Calculated properties

r2SCAN gives Ba6ZrS8 (Fm-3m) a net magnetization of 0.0 μ_B/atom.
PBEsol+DMFT at 600 K with a fixed double counting, paramagnetic gives Nd3Ni2Al5 (P4/mbm) (double counting: fixed, bands: pbesol, kelvin: 600) (remark: 4f levels left out; 4f moments left out) a gap in the paramagnetic DMFT spectral function of 0.0 eV, a m*/m_band (DMFT) of 1.07, a DMFT Sommerfeld coefficient per mole of formula units of 6.8 mJ/(mol K²), a largest long-time local moment (z component, paramagnetic DMFT) of 0.03 μB and a max. local √⟨m_z²⟩ (DMFT) of 1.00 μB.
PBEsol predicts that HfV2H4 (I41/a) has a net magnetization of 0.0 μ_B/atom.
r2SCAN gives the (101) surface of NiGaSn (Pnma) (spin-unpolarized) a surface formation energy of 0.8 J/m².
r2SCAN+rVV10 gives the (11-23) surface of 15R-ZnS (R3m) a surface formation energy of 0.8 J/m².
r2SCANh predicts that CaC2-type barium peroxide has a net magnetization of 0.0 μ_B/atom.
r2SCAN predicts that the (001) surface of TaMn2B4 (Immm) has a surface formation energy of 2.2 J/m².
r2SCAN gives paraelectric lithium niobate a ΔEf of -2.8 eV per atom. Measurements on LiNbO3 (R3c) find a formation enthalpy of -1338 kJ/mol, or -2.774 eV/atom.
r2SCAN predicts that BaCdOSe (P63mc) has a density of 5.62 g/cc, an E_hull (compound itself excluded from the hull) of -56 meV per atom and an atomisation energy per atom of 4.00 eV per atom.
r2SCAN+rVV10 predicts that the (010) surface of Ag2I3Br (P-1) has an ionisation energy of 6.3 eV.
r2SCAN gives ScRuSi (Pnma) a net magnetization of 0.0 μ_B/atom.
r2SCAN+rVV10 predicts that Ruddlesden-Popper barium orthostannate (I4/mmm) has a ΔEf of -2.7 eV per atom.
r2SCAN gives HgMoO4 (mercury(II) molybdate) (I41/a) a density of 7.68 g/cc, an E_hull (compound itself excluded from the hull) of 33 meV per atom and an atomisation energy per atom of 4.45 eV per atom.
diffusion Monte Carlo on cohesion (with LDA's fixed nodes, against r2SCAN+rVV10) predicts that S (sulfur) (P3221) has a DMC correction to the cohesive energy of -0.24 eV per atom.
r2SCAN gives EuPtGa (Pnma) a V/N of 21 Å³/atom.
r2SCAN gives Ca3SiBr2 (Immm) a density of 2.94 g/cc, an E_hull (compound itself excluded from the hull) of 24 meV per atom and an atomisation energy per atom of 3.67 eV per atom.
PBEsol predicts that Zr4Ir (I4/m) (compare: mixture) has a PBEsol equilibrium volume of 20.03 Å³/atom and an E_f (PBEsol) of -0.380 eV per atom.
r2SCAN predicts that the (121) surface of Ag2GaBO4 (I-4) has a surface formation energy of 0.9 J/m².
r2SCAN predicts that the (211) surface of LaPt2GaSi (P4/nmm) has a WF of 3.6 eV.
r2SCAN gives MnPd4 (I4/m) a maximum local moment m_max of 4.21 μB, a magnetization of 0.00 T, a Fermi-level spin polarization magnitude of 0.00 % and an energy advantage of parallel spin alignment over the best alternative arrangement of -38 meV per magnetic atom.
the RPA on formation and cohesion (on r2SCAN's orbitals) predicts that SrS3 (Aea2) has an atomisation energy per atom within the random phase approximation (RPA) of 3.65 eV per atom and a RPA formation energy of -1.22 eV per atom.
r2SCAN predicts that La5AgS8 (I-4) has a ΔEf of -2.2 eV per atom.
r2SCAN+U+rVV10 gives GdCuO2 (R-3m) a spin-spiral wavelength λ of 11 angstrom, an angle away from parallel or antiparallel alignment for the spiral's nearest rotating spins of 61 ° and a spin-spiral twist rate q of 332 ° per nm.
r2SCAN gives Zr2Rh5Ga (P4/mmm) a ΔEf of -0.9 eV per atom.
r2SCAN predicts that TaCo2B2 (I4/mmm) has a net magnetization of 0.0 μ_B/atom.
r2SCAN gives Rb2LiTlF6 (Fm-3m) a net magnetization of 0.0 μ_B/atom.
r2SCAN predicts that ThPS (P4/nmm) has a density of 7.55 g/cc, an E_hull (compound itself excluded from the hull) of 30 meV per atom, an atomisation energy per atom of 5.86 eV per atom and a density of states at the Fermi level of 0.31 per eV per atom.
r2SCAN gives the (013) surface of YVFe11 (Imm2) a surface formation energy of 2.3 J/m².
r2SCAN gives Fe13Ti7O30 (P1) a maximum local moment m_max of 3.73 μB, a magnetization of 0.10 T and an energy advantage of parallel spin alignment over the best alternative arrangement of -86 meV per magnetic atom.
PBEsol+DMFT at 600 K gives Fe2SiO4 (Pnma) a relative spectral weight of the magnetic ions at the poorer edge of that gap of 0.00 %.
r2SCAN+U gives NaZr2VF11 (C2/m) a net magnetization of 0.0 μ_B/atom.
PBEsol predicts that V3CAs (Cmcm) has a net magnetization of 0.0 μ_B/atom.